{"compound": "C3Si", "space_group": "P3m1", "system": "[0001], [1-100] shear strain component = +3.6%", "method": "GW (G0W0@PBE)", "calculated energy gap [eV]": 2.0}
{"compound": "PtRb2I6", "space_group": "Fm-3m", "system": "(001)-plane biaxial strain: +3%", "method": "r²SCAN", "remark": "without LO-TO splitting", "top zone-centre optical mode [1/cm]": 177}
{"compound": "MnFe6Co", "space_group": "P4/mmm", "system": "-1% biaxial strain in the (001) plane", "method": "GGA-PBE", "unit cell dimension a [Å]": 5.616, "cell parameter along the c axis [Å]": 2.859, "theoretical density [g/cm^3]": 8.266, "⟨dNN⟩ [Å]": 2.443, "minimum first-shell distance around Co [Å]": 2.455, "first-shell Co bond distance (max.) [Å]": 2.455}
{"compound": "WSnYbO6", "space_group": "P4mm", "system": "at 9 GPa", "method": "r²SCAN", "mean atomic volume [Å³/atom]": 13}